Simulation summary

| Compound | Symmetry | Theory | Result |
|---|---|---|---|
| Bi5Ga4In | No. 119 | SevenNet-l3i5 (machine-learned potential) | G_VRH 11.49 GPa; aggregate Young's modulus Y (VRH) 31.10 GPa; c11 53.93 GPa; c12 23.18 GPa; c13 29.75 GPa; c33 46.04 GPa |
| GaRhSc | No. 187 | PET-MAD-S 1.6 (machine-learned potential) | G_VRH 40.34 GPa; aggregate Young's modulus Y (VRH) 109.0 GPa; c11 221.2 GPa; c12 159.7 GPa; c13 53.65 GPa; c33 167.0 GPa |
| Ni4ZrTi2Sb4 | No. 121 | PET-OMat-S (machine-learned potential) | G_VRH 53.01 GPa; aggregate Young's modulus Y (VRH) 136.3 GPa; c11 182.7 GPa; c12 74.67 GPa; c13 68.79 GPa; c33 164.7 GPa |
| Sn2Ge2STe3 | No. 160 | SevenNet-0 (machine-learned potential) | G_VRH 11.77 GPa; aggregate Young's modulus Y (VRH) 30.92 GPa; c11 61.77 GPa; c12 22.93 GPa; c13 19.02 GPa; c33 27.06 GPa |
| InLu2Sc6S3 | No. 12 | MACE-MPA-0 (machine-learned potential) | G_VRH 25.70 GPa; aggregate Young's modulus Y (VRH) 67.72 GPa; ν (Hill average) 0.317; polycrystalline P-wave velocity 4.306 km s⁻¹; polycrystalline shear wave velocity 2.228 km s⁻¹; ΘD (elastic) 264.2 K |
| BeAg2SnTe4 | I-42m | HSE | G_VRH 18.08 GPa; aggregate Young's modulus Y (VRH) 47.77 GPa; c11 58.12 GPa; c12 38.39 GPa; c13 35.65 GPa; c33 64.31 GPa |
| GaAl2Bi3 | Imm2 | optB88-vdW | G_VRH 21.00 GPa; aggregate Young's modulus Y (VRH) 52.96 GPa; ν (Hill average) 0.261; polycrystalline P-wave velocity 3.241 km s⁻¹; polycrystalline shear wave velocity 1.843 km s⁻¹; ΘD (elastic) 189.0 K |
| HfSnK2TeSe3 | No. 6 | GGA-PBEsol | G_VRH 20.71 GPa; aggregate Young's modulus Y (VRH) 51.42 GPa; highest phonon frequency at q = 0 for the cell used in the calculation 178.1 1/cm; mixing enthalpy with respect to P2/m K2SnHfSe4 and P2/m K2SnHfTe4 9.617 meV/atom; ν (Hill average) 0.241; polycrystalline P-wave velocity 3.385 km s⁻¹ |
| ZnAg3La4 | No. 123 | PET-OMAD-S (machine-learned potential) | G_VRH 11.35 GPa; aggregate Young's modulus Y (VRH) 31.72 GPa; c11 64.49 GPa; c12 56.24 GPa; c13 48.30 GPa; c33 49.48 GPa |
| Sr2NaKBr6 | No. 146 | MACE-MPA-0+D3(BJ) (machine-learned potential) | G_VRH 6.68 GPa; aggregate Young's modulus Y (VRH) 17.96 GPa; c11 29.08 GPa; c12 16.60 GPa; c13 14.88 GPa; c33 24.17 GPa |
| Zn2SrBaSi2 | No. 164 | HSE | G_VRH 39.84 GPa; aggregate Young's modulus Y (VRH) 94.16 GPa; c11 121.2 GPa; c12 19.12 GPa; c13 24.57 GPa; c33 74.16 GPa |
| IrRuZrSc | No. 216 | PET-OMat-S (machine-learned potential) | G_VRH 76.05 GPa; aggregate Young's modulus Y (VRH) 198.4 GPa; c11 281.6 GPa; c12 113.1 GPa; c44 71.01 GPa; ν (Hill average) 0.305 |
| BiZnCsBr6 | No. 149 | SOGGA | G_VRH 4.62 GPa; aggregate Young's modulus Y (VRH) 12.44 GPa; c11 23.81 GPa; c12 12.98 GPa; c13 9.86 GPa |
| B2 TlMg | No. 221 | PET-OMAD-S (machine-learned potential) | G_VRH 10.45 GPa; aggregate Young's modulus Y (VRH) 28.74 GPa; c11 52.99 GPa; c12 30.88 GPa; c44 10.07 GPa; ν (Hill average) 0.375 |
| Ag2CaS2 | No. 164 | PET-MAD-S 1.6 (machine-learned potential) | G_VRH 21.69 GPa; aggregate Young's modulus Y (VRH) 58.20 GPa; c11 93.55 GPa; c12 50.62 GPa; c13 45.31 GPa; c33 84.33 GPa |
| Rb4CsI2Cl3 | No. 71 | GGA-PBEsol | G_VRH 6.02 GPa; aggregate Young's modulus Y (VRH) 15.56 GPa; highest phonon frequency at q = 0 for the cell used in the calculation 134.1 1/cm; mixing enthalpy with respect to Immm CsRb4I5 and Immm CsRb4Cl5 28.16 meV/atom; ν (Hill average) 0.293; polycrystalline P-wave velocity 2.484 km s⁻¹ |